Simulation summary

r²SCAN+rVV10 gives a free-standing (001) film of 6 cation layers cut from tetragonal (P42/nmc) Hf0.5Zr0.5O2 (indexed on a 3.6 × 3.6 × 5.2 Å cell, Hf and Zr in alternate planes, at -1.5% biaxial strain, bare) (remark: not checked against measurements) an average bond length of 2-fold coordinated surface O of 2.01 angstrom, an avg. Bader charge of surface O (CN = 2) of -1.27 e, an average bond length of 4-fold coordinated surface O of 2.23 angstrom and an avg. Bader charge of surface O (CN = 4) of -1.33 e. r²SCAN+rVV10 gives an unsupported 5-cation-layer (111) slab cleaved from ferroelectric o-HfO₂ (Pca21) (polar c axis, 1 O adsorbed as peroxide per 45 Å² cell on each surface) (remark: not checked against measurements) an average bond length of 2-fold coordinated O at the negative polar surface of 1.98 angstrom, a mean net atomic charge from Bader analysis for oxygen bonded to 2 cations on the face at the negative end of the polarisation of -1.25 e, an average bond length of 3-fold coordinated O at the negative polar surface of 2.13 angstrom, a mean net atomic charge from Bader analysis for oxygen bonded to 3 cations on the face at the negative end of the polarisation of -1.32 e, an average bond length of 4-fold coordinated O at the negative polar surface of 2.18 angstrom and a mean net atomic charge from Bader analysis for oxygen bonded to 4 cations on the face at the negative end of the polarisation of -1.33 e. r²SCAN+rVV10 predicts that a free-standing (001) film of 12 cation layers cut from polar orthorhombic (Pca21) ZrO2 (polar axis c, 1×2 cell, with 1 × (O²⁻ added on the positive face and O²⁻ taken off on the negative face) per 53 Å² cell) (remark: not checked against measurements) has an average bond length d_avg of O coordinated to 2 metal atoms at the surface with positive polarization charge of 1.99 angstrom, a ⟨q_Bader⟩ of O_2c at the positive polar surface of -1.27 e, an average bond length d_avg of O coordinated to 4 metal atoms at the surface with positive polarization charge of 2.25 angstrom and a ⟨q_Bader⟩ of O_4c at the positive polar surface of -1.38 e.